Computed values

* adsorbate-free Ni (111) facet, Mo atom (in C5MoO5; bonded to 5 C and O, and to 3 Ni of the surface) of reacted Mo(CO)6 (split into C5MoO5 (on Ni) and CO (on Ni)), at a coverage of 1.20/nm²: r2SCAN+rVV10 (remark: other products may be lower) shortest Mo-C bond distance 1.95 Å, longest Mo–C bond 2.54 Å, r(Mo-O) 2.29 Å, minimum adsorbate–substrate bond length d(Mo–Ni) 2.46 Å, maximum bond length r_max(Mo–Ni_surf) 2.71 Å, Δz above the uppermost heavy atom of the adsorbate-free surface 2.1 Å
* bare Co(0001), Mo atom (bonded to 8 C, and to 4 Co of the surface) of intact adsorbed Mo(C6H6)2, coverage 1.19 per nm²: r2SCAN+rVV10 (remark: partly dissociated, with a bond stretched by over 18%) shortest Mo-C bond distance 2.23 Å, longest Mo–C bond 2.37 Å, minimum adsorbate–substrate bond length d(Mo–Co) 2.39 Å, maximum bond length r_max(Mo–Co_surf) 3.03 Å, Δz above the uppermost heavy atom of the adsorbate-free surface 2.1 Å